{"formula": "Nb3TiC2As2", "sg": "P3m1", "xc": "r2SCAN", "states at the Fermi level per eV per atom of its element (Ti 3d)": 0.46, "states at the Fermi level per eV per atom of its element (Nb 4d)": 0.41, "states at the Fermi level per eV per atom of its element (C 2p)": 0.057, "states at the Fermi level per eV per atom of its element (As 4s)": 0.010, "states at the Fermi level per eV per atom of its element (As 4p)": 0.11}